Computed values

Ag3NbSe2S2 (Cmm2), at 300 K / r²SCAN+rVV10 / frequency below which heat is carried (50%): 20 cm-1 / frequency below which heat is carried (90%): 48 cm-1
Y3ReO7 (C2221) / r²SCAN / vibrational free energy (50 K): 63 meV/atom / vibrational free energy (100 K): 61 meV/atom / vibrational free energy (200 K): 51 meV/atom / vibrational free energy (298 K): 34 meV/atom / vibrational free energy (600 K): -55 meV/atom / vibrational free energy (1000 K): -230 meV/atom